Formula	Symmetry	Functional	ΔEf [eV per atom]
strontium lanthanum aluminum oxide SrLa3Al4O12	P4/mmm, #123	r²SCAN	-3.43
V-Mo-Tc compound V6MoTc2	I4/mmm, #139	r²SCAN	-0.29
gallium antimonate	P2_1/c, #14	r2SCAN+rVV10	-1.87
PtMo12S24	P3m1	HSE06+D3	-0.90
Y-Ni-Bi compound Y3NiBi3	I-4m2, #119	r²SCAN	-0.94
Ba-Y-Ni-Ir compound Ba2Y2Ni4Ir3	C2/m, #12	r²SCAN	-0.35
Hf4Zr2TlPbB10	P3m1, #156	r²SCAN	-0.89
W9Si18N36F	P-6m2, #187	r²SCAN	-1.11
chromium tantalum oxide CrTa2O8	Pnma, #62	r²SCAN	-2.60
Sr16Ca7AlTaW7O48	P1, #1	r2SCANh	-3.06
strontium calcium cadmium fluoride SrCaCdF6	P-6, #174	r²SCAN	-3.62
hafnium tantalum cadmium boride Hf3TaCd2B6	P3m1, #156	r²SCAN	-0.73